DFT results

Compound & Space group & System & Functional & Remark & ⁹¹Zr Fermi contact term A_iso [MHz] \\
\hline
HfZrO4 & Pc & Al on Zr's site next to Y on Hf's site, polar orthorhombic phase, Hf and Zr in alternate (001) planes, charge -1, spin 1/2, about C1 symmetry, nucleus: Zr with 7 O at 2.02 to 2.40 Å, 2.4 Å from the atom with the most spin & HSE06 hybrid DFT & this charge is never the stable one; the isotropic part is numerically unsure by about 3 MHz; the isotropic part lacks core polarization & 6.91 \\
monoclinic ZrO2 & P21/c & Cl on O's site next to Mg on Zr's site, charge 0, spin 1/2, on the O site with 3 Zr at a mean 2.09 Å, about C1 symmetry, nucleus: Zr with 7 O at 2.05 to 2.33 Å, 2.15 Å from the atom with the most spin & r²SCAN on HSE06 geometries & this charge is never the stable one; the isotropic part is numerically unsure by about 3 MHz; the isotropic part lacks core polarization; in a test radical the isotropic part was over 25% off the all-electron value & 10.1 \\